Formula	Space group	Theory	CBM effective mass [m0]
BaMgAg2Ta2O8	P-3	LDA	0.52